According to vdW-DF3-opt1, monoclinic MgSn5Te6(010) surface (space group C2/m, #12) (19.8 Å film) has an E_vac − E_CBM of 4.39 eV.

According to PBEsol+D3(BJ), monoclinic As5Ga6P (space group Cm, #8) (remark: doubtful: it includes the strain energy of another functional's geometry) has a formation energy per atom of -0.28 eV per atom.